Simulation summary

Compound	Space group	System	Functional	Remark	Result
an extra La atom in fluorosilicate glass (SiOF) with 7% F	-	charge +3, mean over cells' lowest sites	DFT-r2SCAN	the glass is a bond-switching model	Bader effective charge of La, positive for electron loss 2.39 e; spin moment of the whole cell (N↑ − N↓) 0 μ_B
hexagonal La2O3	P-3m1	Sb on La's site, charge +2, on the O site with 4 La at 2.37 to 2.45 Å	DFT-r2SCAN	-	La Bader charge (mean of 2 atoms, 4.3 Å from defect centre) 2.10 e; net Bader charge of one lanthanum atom located 5.4 Å from the centre of the defect 2.10 e